SevenNet-0 (machine-learned potential) gives Rb2TeO2F4 (I4/m) a lowest zone-centre optic mode frequency (negative when imaginary) of 51.72 cm-1.
PET-MAD-S 1.6 (machine-learned potential) gives CaIn2Sb (P4/mmm) a lowest zone-centre optic mode frequency (negative when imaginary) of -65.16 cm-1.